Simulation summary

SrPb5Te6 in C2/m, biaxially strained by -1.5% in the (001) plane
functional: MACE-MPA-0 (machine-learned potential)
volume: 35.5 Å³ per atom

Pb6SSe4Te in P3m1
functional: PBEsol
volume: 28.7 Å³ per atom

Sc5Sb in Cmmm
functional: MACE-MPA-0 (machine-learned potential)
volume: 23.4 Å³ per atom

LaNi4Al2 in I4/mmm
functional: r2SCAN
volume: 14.4 Å³ per atom